Calculations on AlMe2Cl adsorbed on fluorinated rutile GeO2(110), with 5.6 terminal F and 5.6 bridging F per nm² (non-dissociative adsorption, θ = 0.93 nm⁻²) with r2SCAN+rVV10 (remark: the gap nearly closes, so it's sensitive to the cell and method; at best metastable, as a reacted form is lower in r2SCAN+rVV10) yield a shortest adsorbate–surface Al–F distance of 1.87 Å, a maximum change in Al–C bond length upon adsorption of 0.056 Å and a maximum change in Al–Cl bond length upon adsorption of 0.017 Å.

Calculations on AlMe2(OiPr) adsorbed on Si(100)-(2×1), with one F on each dimer atom (non-dissociative adsorption, θ = 0.85 nm⁻²) with r2SCAN+rVV10 (remark: at best metastable, as a reacted form is lower in r2SCAN+rVV10) yield a shortest adsorbate–surface Al–F distance of 1.86 Å, a shortest adsorbate–surface O–Si distance of 1.76 Å, a maximum change in Al–O bond length upon adsorption of 0.190 Å, a maximum change in C–O bond length upon adsorption of 0.111 Å and a largest Δd(C-C) on adsorption of -0.012 Å.